Calculated properties

zirconium titanium hydride ZrTiH₂ (P-4m2, No. 115), V_H⁰ defect (next to 4 Ti), 32-atom supercell, referenced to the pure elements / GGA-PBE / formation energy 0.95 eV
6R-CaSi₂, Siᵢ⁰ defect, supercell of 24 atoms, under silicon-rich conditions / MS2 (remark: doubtful: it includes the strain energy of another functional's geometry) / formation energy 2.85 eV
scandium indium nitride ScInN₂ (P3m1, No. 156), Oᵢ⁰ defect, 36-atom supercell, referenced to the pure elements / r2SCAN meta-GGA / formation energy 0.49 eV
tungsten vanadium sulfide W₃VS₈ (Pmm2, No. 25), Wᵢ⁰ defect, 24-atom supercell, referenced to the pure elements / DFT-LDA (remark: doubtful: it includes the strain energy of another functional's geometry) / formation energy 1.22 eV
half-Heusler SnNiTi (F-43m, No. 216), Sn_Ti⁰ defect, 24-atom supercell, referenced to the pure elements / GGA-PBE / formation energy 1.95 eV
InGa2SbBi2 (P3m1), neutral Sb vacancy, 24-atom cell, from the pure elements / DFT-LDA (remark: doubtful: it includes the strain energy of another functional's geometry) / formation energy 2.52 eV
Mo₄S₅Se₃ (P3m1, No. 156), V_Se⁰ defect (site 3 of 3), 36-atom supercell, referenced to the pure elements / r2SCAN meta-GGA (remark: doubtful: it includes the strain energy of another functional's geometry) / formation energy 2.41 eV
Zn3S2Se (Cm), neutral Zn interstitial, under +1.2% of biaxial strain in the (11-20) plane ({110} on the underlying cubic axes), 24-atom cell, from the pure elements / GGA-PBE / formation energy 2.94 eV
indium aluminum antimonide InAl₄Sb₅ (P1, No. 1), V_Al⁰ defect (site 4 of 4), 30-atom supercell, referenced to the pure elements / r2SCAN meta-GGA (remark: doubtful: it includes the strain energy of another functional's geometry) / formation energy 2.23 eV
TiTaRu2 (P4/mmm), neutral Ru-on-Ta antisite, 32-atom cell, from the pure elements / r2SCAN meta-GGA (remark: doubtful: it includes the strain energy of another functional's geometry) / formation energy 0.14 eV
Sn3PbSe4 (Pm-3m), neutral Se-on-Pb antisite, 32-atom cell, from the pure elements / r2SCAN meta-GGA (remark: doubtful) / formation energy 3.04 eV
Al5PAs3Sb (R3m), neutral Sb-on-Al antisite (site 5 of 5), 70-atom cell, from the pure elements / SevenNet-0 (machine-learned potential) / formation energy 1.73 eV